Calculated properties

MgGeN2 (R-3m), ε_biax = -1% in the (10-10) plane
functional: r2SCAN
average volume per atom: 9.3 A^3/atom

Na2AgAuTe2 (P-6m2)
functional: HSE06
K0: 31 GPa

Ba3MgO (Pm-3m), ε_biax = +1% in the (001) plane
functional: SevenNet-0 (machine-learned potential)
average volume per atom: 36.3 A^3/atom

MgCd4O5 (I-4)
functional: r²SCAN+rVV10
calculated Eg: 0.63 eV

Ca3Tl3SeS2Cl3 (Cm), -1% uniaxial strain along [100]
functional: r²SCAN+rVV10
min. optical phonon freq. at Γ (imag. as negative): 41.78 cm⁻¹

Mg2Cd2HgTe5 (R3m), external pressure of 1.5 GPa
functional: PET-MAD-S 1.6 (machine-learned potential)
average volume per atom: 33.4 A^3/atom

InB5P3Sb3 (P3m1)
functional: PBEsol
min. optical phonon freq. at Γ (imag. as negative): 23.86 cm⁻¹

Bi2Se3 (R-3c)
functional: LC-ωPBE
calculated minimum direct band gap: 5.358 eV
experiment: Bi2Se3 (tetradymite, R-3m): band gap = 0.27 eV (298 K)

BaPb3Te4 (Cmmm)
functional: PBE0
calculated Eg: 2.05 eV

Mg2SiO4 (Fd-3m), -3.6% biaxial strain in the (001) plane, other dimensions held
functional: r2SCAN
mean NN distance: 1.738 angstrom
shortest Mg nearest-neighbour distance: 1.987 angstrom
longest Mg bond length in the first coordination shell: 2.044 angstrom

HgZnS2 (Pmn21)
functional: r2SCAN
remark: doubtful
hole effective mass (harmonic mean over directions): 0.310 m₀

Mg2Ga2O5 (R3m)
functional: HSE06
remark: doubtful
hole effective mass (harmonic mean over directions): 2.440 m₀